First-principles data

When SrZnGe (space group P-6m2) is calculated with r²SCAN, the theoretical energy gap is 0.00 eV.
We ran G0W0 with spin-orbit coupling on Cd$_4$BeTe$_5$ (space group I$\bar{4}$) and found that its theoretical energy gap is 1.96 eV.